- rhombohedral LaAlO3 (R-3c), Mg on Al's site next to Sr on La's site: HSE06 (remark: the host may rearrange around Mg_Al–Sr_La(+2); a level of Mg_Al–Sr_La may be missing) binding energy Eb for p-type limit, EF = Ev (positive if bound) 0.33 eV
- baddeleyite (ZrO2), oxygen–zirconium divacancy (V_O–V_Zr): HSE06 (remark: v_Zr can rearrange into a lower defect) binding energy Eb for n-type limit, EF = Ec (positive if bound) 0.24 eV